Calculated properties

[r2SCAN] Y2Pd2Si [C2/c]: electric field gradient Vzz at Y = -4.41 ×10²¹ V/m², EFG asymmetry parameter η at the Y site = 0.59, electric field gradient Vzz at Pd = 16.4 ×10²¹ V/m², EFG asymmetry parameter η at the Pd site = 0.29, size of the Pd NMR quadrupolar coupling CQ = 262 MHz, position of the highest-frequency peak in the palladium NQR spectrum = 77.3 MHz
[r2SCAN+rVV10] CuC4N10H10Br2 [P-1, no. 2]: spin splitting between the valence band edges = 0.11 eV, opposite-spin conduction band edge above the CBM = 2.08 eV